First-principles data

compound  symmetry  case  functional  remark  result
monoclinic arsenic selenide  #14  Ag_As defect, site 4e (3 × Se, mean bond length 2.42 Å)  r²SCAN+rVV10  -  Q_Bader(Ag), q = +2 0.39 e; Q_Bader(Ag), q = 0 0.38 e; Q_Bader(Ag), q = -1 0.39 e; Q_Bader(Ag), q = -2 0.32 e
the reaction Al(C2H5)3* → Al(C2H5)2* + C2H5* on Al-terminated Al3Ti(110) precovered with 5.0 C2H5 per nm²  -  1.4 nm² cell  harmonic transition-state theory on rev-vdW-DF2  this method missed its lab check on clean surfaces' barriers; it may split as it lands; the layer rearranges into a higher form than its reference, and a lower one may exist; may be too fast, as any rise to the separated fragments isn't counted; further bonds break past the saddle  log₁₀ of the forward rate constant kf (s⁻¹) at 200 °C -4.9; log₁₀ of the forward rate constant kf (s⁻¹) at 300 °C -2.5; log₁₀ of the forward rate constant kf (s⁻¹) at 400 °C -0.8
amorphous In-Ga-Zn oxide (In:Ga:Zn = 5:1:3)  -  Zn atom (neighbours O at 1.95, 1.95 and 2.03 Å; H at 1.63 Å; nearest metal Zn at 2.70 Å; 1.63 Å from the defect) at an O vacancy holding one H (charge +1; as H on metal; the missing O was bonded to 2 In and 2 Zn; nearest metals Zn at 1.9 Å, Zn at 2.0 Å, In at 2.2 Å, In at 2.4 Å and Ga at 3.3 Å)  r2SCAN  not checked against measurements; a learned potential made the glass; without the cell's charged background, about 0.2 eV higher per unit of positive charge; with the core hole its sign may differ  initial-state zinc 1s core-electron binding energy minus its mean value in the film without defects 0.91 eV; defect-induced initial-state shift in the Zn 1s binding energy of the same atom 0.65 eV
aluminum nitride  -  Li_Al-H_i associate, charge -1, atom: Al with 4 N at 1.84 to 1.92 Å and 1 Li at 2.57 Å, 2.6 Å from the defect  r²SCAN ΔSCF  such values missed their lab check, which had only other elements  ΔBE(Al 2p) vs. defect-free bulk -0.72 eV; Al 2p BE shift due to initial-state effects, relative to the perfect lattice -0.71 eV; final-state term of the Al 2p CLS (referenced to the defect-free bulk) -0.01 eV
fluorinated bixbyite In2O3(111), with 10.1 F per nm²  -  recoil ejection of O from the surface, kick along the outward normal to the O atom, which has 4 O-In bonds to the surface and lies 2.36 Å below the highest atom, 1.78 nm² cell at 0 K, one trajectory after a recoil of 8.522 eV  r²SCAN molecular dynamics  -  rise in potential energy 5.37 fs into the simulation 0.54 eV; rise in potential energy 11.05 fs into the simulation 1.79 eV; rise in potential energy 16.34 fs into the simulation 3.34 eV; rise in potential energy 24.33 fs into the simulation 5.25 eV; rise in potential energy 35.29 fs into the simulation 6.32 eV; rise in potential energy 49.17 fs into the simulation 6.89 eV
alpha-quartz silicon dioxide  #154  S_O-V_Si associate, charge +1, spin 1/2, about C1 symmetry, nucleus: Si with 4 O at 1.58 to 1.82 Å, part of the defect, 5.61 Å from the atom with the most spin  DD-PBE0 on HSE06 geometries  this charge is never the stable one  N↑ − N↓ in the atom's Voronoi cell 0.000 electrons
fluorinated m-HfO2(-111) with 18.3 F/nm²  -  reaction Hf(Me2amd)2* + 2 F* → Hf vacancy + HfF2(Me2amd)2(g) (Me2amd = N,N'-dimethylacetamidinate) at a top Hf atom (originally bonded to 6 F; already out on the surface, 6.3 Å from its lattice site), for a reconstructed variant of the surface, lateral cell area 1.31 nm²  HSE06-D3(BJ)//r²SCAN+rVV10  not checked against measurements; includes a rearrangement of the surface; the surface has many rebuilt forms, and lower ones may exist; the surface is metastable, as it has a lower form  energy cost of releasing the etch product from the surface into the gas phase 3.96 eV
gaseous SnMe2(OMe)  -  name: methoxodimethyltin  G0W0@ωB97X-D3(BJ)//ωB97X-D3(BJ)  not checked against measurements  EB of occupied level 1 (numbered from the HOMO, degenerate levels grouped) 7.8 eV; EB of occupied level 2 (numbered from the HOMO, degenerate levels grouped) 9.8 eV; EB of occupied level 3 (numbered from the HOMO, degenerate levels grouped) 10.0 eV; EB of occupied level 4 (numbered from the HOMO, degenerate levels grouped) 10.0 eV; EB of occupied level 5 (numbered from the HOMO, degenerate levels grouped) 10.4 eV; EB of occupied level 6 (numbered from the HOMO, degenerate levels grouped) 10.5 eV
zinc-blende GaSb  F-43m  interstitial H next to interstitial H, charge 0, C1 but nearly Cs symmetry, local vibrational mode: the 2nd highest of 4, mainly a rattling of the whole H2 molecule  r2SCAN  less sure, as it changed much with one k-point  KE(H)/KE(mode) for one of the defect's two H atoms 0.55; fraction of the mode's kinetic energy on the other of the two defect H atoms 0.44; angle between ⟨111⟩ and the displacement of one of the two H atoms in the defect 16 deg
m-zirconium dioxide  -  Mn_Zr defect, total magnetic moment 4 μB for q = -1 and 5 μB for q = -2  HSE06  such values missed their lab check  PL band width W(0 K) for electron capture by the -1 state 0.66 eV
Ta at an Nb site in a-Ni60Nb40  -  averaged over sites  RPBE on r²SCAN geometries  not checked against measurements; a learned potential made the glass; only 2 sites gave a value  substitution energy with bulk Ta and bulk Nb as reference states -0.07 eV
O vacancy with added N near the amorphous HfO2/amorphous InGa3Zn2O8 interface  -  0.2 Å deep in a-HfO2, measured from interface 1  HISS  one site in one model; includes a wider rearrangement of the stack; the same calculation in HSE06 missed its lab check  E(+5/+4) − EV, with EV of amorphous InGa3Zn2O8 2.32 eV